Computed values

Formula; Case; Theory; Cell parameter a [Å]; Lattice parameter b [Å]; Unit-cell parameter c [Å]; ⟨dNN⟩ (dopant site, 3-fold coordination) [Å]; Change in cell volume per atom [%]
wolframite-type ScTaO4; Br_O (next to 2 Sc and 1 Ta), 1 out of 16; hybrid DFT (HSE06); 4.861; 5.762; 5.268; 2.527; 5.698